r2SCAN+rVV10 run on iPrOH adsorbed on amorphous SiO2 with 4.1 OH per nm², not dissociated, surface concentration 0.69E14 cm-2 (remark: one small patch, and a learned potential made the glass; the surface is metastable, as it has a lower form) finished: d_min(H···O) for O-H···O hydrogen bonds donated by the surface = 1.59 Å, largest C-O bond length change upon adsorption = 0.018 Å, largest O-H bond length change upon adsorption = 0.011 Å